{"formula": "Mg3Si2Te6", "sg": "P-31c", "xc": "r²SCAN+rVV10", "calculated bandgap energy [eV]": 1.74}
{"formula": "SnGa4MgTe4I4", "sg": "P3m1", "xc": "r²SCAN", "calculated bandgap energy [eV]": 1.14}
{"formula": "beta-Ga2O3", "sg": "C2/m", "xc": "an optimally tuned hybrid with spin-orbit coupling", "calculated bandgap energy [eV]": 5.12, "observed": "band gap = 4.9 eV (monoclinic)"}
{"formula": "Be4Pd5P", "sg": "P4/mmm", "xc": "r²SCAN", "calculated bandgap energy [eV]": 0.00}
{"formula": "ZnLaAsO", "sg": "R-3m", "xc": "HSE06", "calculated bandgap energy [eV]": 1.66, "observed": "ZnLaAsO (phase not stated): band gap = 1.5 eV (approximate)"}
{"formula": "HfTi2Nb2C4As", "sg": "P63/mmc", "xc": "r²SCAN", "calculated bandgap energy [eV]": 0.00}
{"formula": "BeMn15Ca7BaP16", "sg": "P3m1", "xc": "HSE06", "calculated bandgap energy [eV]": 1.05}
{"formula": "NiMg2LiO4", "sg": "Cmce", "xc": "r²SCAN+U", "calculated bandgap energy [eV]": 1.03}